Compound, Space group, Case, Theory, Result
Li9Ag4, Fmm2, -, r2SCAN meta-GGA, S adsorption energy (r2SCAN) -2.91 eV
cubic LiSbF4, P213, -, r²SCAN+rVV10, crystal density 4.34 g/cm³; decomposition energy ΔE_d (compound minus competing phases) -1 meV atom⁻¹; cohesive energy (E_coh) 4.05 eV/atom
orthorhombic manganese aluminum germanide Mn3Al2Ge (131), Cmmm, -, "BEEF-vdW, on RPBE's structures", adsorption energy ΔE_H calculated with the BEEF-vdW functional -0.32 eV; adsorption energy ΔE_N calculated with the BEEF-vdW functional -0.42 eV; E_ads(H) − E_ads(N) (BEEF-vdW) 0.10 eV
tetragonal BeZnGe2As4, I-42m, -, r2SCAN meta-GGA, bulk modulus 74 GPa
tetragonal La5Ge3N, I4/mcm, -, r²SCAN+rVV10, computed E_g 0.00 eV
Ag2HgSnTe4, I-42m, -, HSE06 hybrid DFT, computed smallest direct gap 0.29 eV; computed band-gap energy (incl. SOC) 0.00 eV; crystal density 6.37 g/cm³; decomposition energy ΔE_d (compound minus competing phases) -9 meV atom⁻¹
tetragonal MgGa2GeN4, I-42m, interstitial fluorine, "the study of a defect (r²SCAN, against HSE06's band edges, with one trapped carrier's self-interaction removed)", "mid-gap defect formation energy in the most favourable chemical-potential limit 5.28 eV; formation energy of interstitial F at mid-gap, referenced to elemental F -0.07 eV"
tetragonal bismuth aluminum selenide BiAl2Se4, P4/nnc, -, HSE06 hybrid DFT, computed E_g 2.97 eV